Simulation summary

[r²SCAN (VASP)] cubic Al [Fm-3m, No. 225], Ir_Al at the (111) intrinsic stacking fault (remark: a relaxation didn't converge): QTAIM charge of Ir in the site adjacent to the fault plane = -4.0 e, minimum Ir–Al separation for the site nearest the fault plane = 2.700 Å, Ir off-site displacement (site nearest the fault plane) = 0.07 Å, QTAIM charge of Ir at a site remote from the fault = -4.1 e, distance from Ir to its nearest Al neighbor in the bulk-like region far from the fault = 2.754 Å, distance of the Ir atom from its ideal site in the bulk-like region far from the fault = 0.00 Å
[LAK on r²SCAN geometries] amorphous In-Ga oxide (In:Ga = 2:1), Ga atom (bonded to 5 O; 2.49 Å from the defect) at interstitial H (charge +1; as a hydroxyl; nearest metals Ga at 2.5 Å, Ga at 2.6 Å, In at 2.7 Å, In at 2.8 Å and In at 2.9 Å) (remark: such values missed their lab check; a learned potential made the glass): NQCC C_Q for Ga-71 = 10.4 MHz
[B2GP-PLYP-D3(BJ)//ωB97X-D3(BJ)] vapor-phase elimination of atomic S from IrS3 to give IrS2 (remark: not checked against measurements): bond dissociation energy at 0 K = 3.88 eV
[PBEsol on HSE06 geometries] beta-Si3N4, defect pair of phosphorus incorporated on the silicon sublattice and phosphorus incorporated on the silicon sublattice (P(Si)–P(Si)), charge -1, spin 1/2, about C1 symmetry, nucleus: Si with 4 N at 1.72 to 1.74 Å, 2.59 Å from the atom with the most spin (remark: this charge is never the stable one): local spin population from Voronoi analysis = 0.045 electrons
[r²SCAN+rVV10] α-cristobalite SiO2(101) at a single-silanol coverage of 4.9 groups/nm², etch step (*CH2)2(*O)SiF + HCl(g) → (*CH2)2SiClF + *OH (HCl breaking the Si-O back bond; CH2 in place of two of the site's O neighbours), cell area 1.63 nm² (remark: the saddle covers only a later part of the step; the saddle covers only part of the step; so low a frequency is only rough): TS imaginary frequency (lower bound) = 60 cm⁻¹
[HSE06-D3(BJ)//r²SCAN+rVV10] Cl-terminated Si(100)-(2×1), one Cl per dimer atom, etch step Cl2(g) → Cl (held as an anion, near the surface but with no covalent bond to it) + Cl (on a further Si and a further Si), with the surface's Si-Si parted (the first reaction of Cl2 near the Si-Si back bond of (*Si)SiCl3; once the site has reacted with 2 Cl2), 1.18 nm² supercell (remark: not checked against measurements; includes the strain of a crowded layer): ΔE_ads before reaction (negative if bound) = -0.20 eV, reaction energy from the separated reactants to the product = 0.70 eV
[r2SCAN meta-GGA] monoclinic ZrO2, interstitial lanthanum diffusion, path: the lowest for long-range travel along one line, charge +3 (remark: a rival form or path lies close; not checked against measurements): migration energy Em at ΔV/V0 = -1.5% (hydrostatic) = 1.827 eV, migration energy Em at ΔV/V0 = +1.5% (hydrostatic) = 1.978 eV, activation energy for migration under +2% biaxial strain in the (001) plane = 2.194 eV, hopping barrier at ε = -1% under uniaxial stress σ ∥ [100] = 1.841 eV, hopping barrier at ε = +1% under uniaxial stress σ ∥ [100] = 1.968 eV
[r2SCAN meta-GGA] Ga-Zn-O in the amorphous phase (Ga:Zn at. ratio 1:5), O atom (neighbours Ga at 1.87 Å (which has 3 O), Zn at 1.92 Å (4 O), Zn at 2.06 Å (4 O), Zn at 2.19 Å (4 O); 2.81 Å from the defect) at an O vacancy (charge +1; the missing O was bonded to 2 Ga and 1 Zn; nearest metals Ga at 1.6 Å, Zn at 2.0 Å, Ga at 2.9 Å, Zn at 3.0 Å and Ga at 3.4 Å) (remark: not checked against measurements; a learned potential made the glass; this form is never the stable one in HSE06): ¹⁷O isotropic hyperfine coupling constant = -58.5 MHz, ¹⁷O hyperfine principal value (smallest in magnitude) = -45.4 MHz, intermediate-magnitude principal value of the ¹⁷O hyperfine tensor = -45.7 MHz, largest-magnitude ¹⁷O A-tensor principal component = -84.5 MHz
[scalar-relativistic PBE0] isolated neutral Na–Ga diatomic system, lowest state found, referenced to the free atoms (remark: not checked against measurements): two-body interaction energy at 1.6 Å separation = 5.730 eV, two-body interaction energy at 1.8 Å separation = 3.001 eV, two-body interaction energy at 2 Å separation = 1.410 eV, two-body interaction energy at 2.2 Å separation = 0.404 eV, two-body interaction energy at 2.4 Å separation = -0.145 eV, two-body interaction energy at 2.6 Å separation = -0.416 eV
[r²SCAN-D4/SMD//B3LYP-D4] Ge-Ge bond-breaking attack of HF2⁻(aq) on the GeH2F-GeH3 cluster model of germanium, 3 additional explicit H₂O, etchant at 1 mol L⁻¹, associative reaction path (remark: this method missed its lab check; the change with temperature is unreliable; ωB97M-V's barriers for Ge and SiGe are far above those from measured etch rates): decadic logarithm of the Eyring–Polanyi rate per bond in s⁻¹ at 80 °C with etchant at 1 mol dm⁻³ = -7.0
[PBE0-D3(BJ)//ωB97X-D3(BJ)] CuI + SiH2Cl2 → Cu(SiH2Cl)ClI (gas phase, oxidative addition) (remark: the same calculation in ωB97M-V missed its lab check on transition metals' reaction enthalpies; a species has a lower, rearranged form; a species is a high-lying triplet, not what would really form): ΔHr(T = 298 K) = 176.1 kJ/mol
[HSE06 hybrid DFT] rutile SnO2, fluorine incorporated on the oxygen sublattice (F(O)) (remark: a further charge may be stable; this method missed its lab check): highest thermodynamically stable charge state = 1 e, q_min (lowest stable charge state) = 0.00 e